PBE-D3(BJ) run on GeO2 in the laumontite (LAU) framework at 1 bar and 202 K finished: excess energy over the quartz structure = 13.6 kJ/mol per T
PBE-D3(BJ) run on AlPO4 molecular sieve with the ATO structure at 8 bar and 345 K finished: excess energy over the quartz structure = 8.06 kJ/mol per T
PBE-D3(BJ) run on GaPO4 molecular sieve with the ATO structure at 2.5 bar and 250 K finished: excess energy over the quartz structure = 9.4 kJ/mol per T
PBE-D3(BJ) run on SiO2 cancrinite framework at a temperature of 338 K and a pressure of 8 bar finished: excess energy over the quartz structure = 10.4 kJ/mol per T
PBE-D3(BJ) run on SiGeO4 in the laumontite (LAU) framework at 3 bar and 235 K finished: excess energy over the quartz structure = 17.8 kJ/mol per T
PBE-D3(BJ) run on BPO4 with the ATS framework at 345 K and 8 bar finished: excess energy over the quartz structure = 2.84 kJ/mol per T
PBE-D3(BJ) run on AlAsO4 molecular sieve with the ATO structure at 4 bar and 330 K finished: excess energy over the quartz structure = 10.9 kJ/mol per T